## Mg2HfZrRh2Ga2 (space group P-4m2)
revTPSS results
density of states within about 0.2 eV of the Fermi level: 0.540 states/eV per atom

## MgTaPd2 (space group Cmmm)
HSE06 results
density of states within about 0.2 eV of the Fermi level: 0.385 states/eV per atom